Calculated properties

formula  system  method  remark  longitudinal force constant between Co and each of the 3 nearest Si atoms neighboring it or its starting site [eV/Å²]  longitudinal force constant between Co and each of the 3 nearest C atoms neighboring it or its starting site [eV/Å²]  radial force constant for the 4th shortest Co–Si contact (counting Si atoms neighbouring Co or its unrelaxed site) [eV/Å²]
β-silicon carbide  Co-on-C substitution, +1 charge state, Co relaxes to an interstitial-like position next to the vacated site  hybrid DFT (HSE06)  from a small supercell, whose images affect the defect strongly; rough, as a distortion around the defect is nearly unstable  12.7  4.3  -3.5